DFT results

With rVV10, we obtain for a neutral S vacancy (site 4 of 6) in Sn2S3Te (space group P3m1) (48-atom cell, from the pure elements) a formation energy of 1.46 eV.
With DFT-r2SCAN, we obtain for a neutral Ba vacancy defect (Vac_Ba) (11-fold site) in Ba₂YB₂O₆Cl (space group P2₁/m) (48-atom supercell, referenced to the pure elements) a formation energy of 9.27 eV.
Calculations on neutral interstitial As (Asᵢ) in In₂GaAs₃ (space group P2₁) (24-atom supercell, referenced to the pure elements) with AM05 (remark: doubtful: it includes the strain energy of another functional's geometry) yield a formation energy of 2.16 eV.
With SevenNet-0 (machine-learned potential), we obtain for a neutral Ca vacancy defect (Vac_Ca) in CaPdRuGe₂ (space group I4̄m2) (25-atom supercell, referenced to the pure elements) a formation energy of 3.01 eV.
Calculations on a neutral Si vacancy (next to 3 Ge, 3 Mo, 2 Si and 2 Ta) in TaMo3Ge4Si4 (space group Pm) (24-atom cell, from the pure elements) with PET-OMat-S (machine-learned potential) yield a formation energy of 3.15 eV.
With DFT (LDA), we obtain for neutral Al on the Ga site (Al_Ga) (site 4 of 5) in Ga₅Al₂P₄Sb₃ (space group Cm) (42-atom supercell, referenced to the pure elements) (remark: doubtful: it includes the strain energy of another functional's geometry) a formation energy of -0.13 eV.
With MS-PBEl, we obtain for a neutral Mg vacancy (6-fold site) in Mg2Pd (space group I41/amd) (48-atom cell, Mg-rich) (remark: doubtful: it includes the strain energy of another functional's geometry) a formation energy of 1.70 eV.
With MACE-MPA-0 (machine-learned potential), we obtain for a neutral As vacancy (next to 3 Sc and 3 Y) in Y5Sc3As8 (space group R-3m) (32-atom cell, from the pure elements) a formation energy of 2.97 eV.
With DFT-PBEsol, we obtain for neutral interstitial Se (Seᵢ) in Y₅SiSe₅ (space group P1̄) (33-atom supercell, referenced to the pure elements) (remark: doubtful: it relaxed to a cell whose proportions differ from the given one's by over 8%) a formation energy of 0.48 eV.
Calculations on a neutral Mg vacancy defect (Vac_Mg) (next to 3 Se and 1 Te) in Mg₂Hg₄Se₃Te₃ (space group P1) (36-atom supercell, referenced to the pure elements) with r2SCAN+rVV10 yield a formation energy of 4.01 eV.
With DFT-PBEsol, we obtain for a neutral Zn vacancy in LaAg3Zn2 (space group P6/mmm) (36-atom cell, from the pure elements) a formation energy of 1.09 eV.
Calculations on a neutral Zn vacancy in MgAg5Zn2 (space group I4/mcm) (32-atom cell, from the pure elements) with DFT-r2SCAN (remark: doubtful) yield a formation energy of 0.39 eV.
With DFT-HSE06, we obtain for a neutral Pb-on-Se antisite (site 1 of 3) in Pb5SSe3Te (space group Cm) (30-atom cell, from the pure elements) (remark: doubtful: it includes the strain energy of another functional's geometry) a formation energy of 3.10 eV.
Calculations on neutral Zr on the Au site (Zr_Au) (next to 5 Au, 1 Sc and 4 Zr) in ScZr₂Au₆ (space group C2/m) (27-atom supercell, referenced to the pure elements) with DFT-r2SCAN yield a formation energy of 1.51 eV.
With r2SCAN+rVV10, we obtain for a neutral Cu vacancy defect (Vac_Cu) (site 3 of 5) in NiCu₅ (space group Amm2) (supercell of 36 atoms, under nickel-rich conditions) a formation energy of 1.22 eV.
With OFR2, we obtain for a neutral Ru vacancy in MgRuFeP2 (space group I-4m2) (25-atom cell, from the pure elements) a formation energy of 1.07 eV.
Calculations on a neutral O vacancy defect (Vac_O) (next to 1 Ti) in tetragonal BaTiO₃ (space group P4mm) (30-atom supercell, referenced to the pure elements) with r2SCAN+rVV10 (remark: doubtful: it includes the strain energy of another functional's geometry) yield a formation energy of 5.87 eV.
With r2SCAN+D3(BJ), we obtain for a neutral Na vacancy defect (Vac_Na) in NaLiBe₂As₂ (space group P3̄m1) (54-atom supercell, referenced to the pure elements) (remark: doubtful) a formation energy of 2.41 eV.
With r2SCAN+D3(BJ), we obtain for a neutral Bi vacancy defect (Vac_Bi) (site 2 of 5) in Bi₅SbSe₂Te₇ (space group P1) (30-atom supercell, referenced to the pure elements) a formation energy of 2.42 eV.
Calculations on a neutral In vacancy in Mg7In (space group Fm-3m) (64-atom cell, Mg-rich) with optB88-vdW (remark: doubtful) yield a formation energy of 0.71 eV.
With DFT-PBEsol, we obtain for a neutral S vacancy defect (Vac_S) (site 4 of 6) in CdZn₅S₆ (space group Cm) (48-atom supercell, referenced to the pure elements) a formation energy of 3.50 eV.
With r2SCAN+SOC, we obtain for neutral Ir on the Ti site (Ir_Ti) in TiIrO₄ (space group Pmn2₁) (48-atom supercell, referenced to the pure elements) a formation energy of 6.98 eV.
Calculations on a neutral Ga vacancy defect (Vac_Ga) (site 3 of 6) in InGa₆Sb₇ (space group P1) (28-atom supercell, referenced to the pure elements) with SOGGA (remark: doubtful: it includes the strain energy of another functional's geometry) yield a formation energy of 2.07 eV.
Calculations on a neutral Ge vacancy defect (Vac_Ge) in Mn₂Ni₃Ge (space group R3̄m) (24-atom supercell, referenced to the pure elements) with DFT-r2SCAN yield a formation energy of 2.54 eV.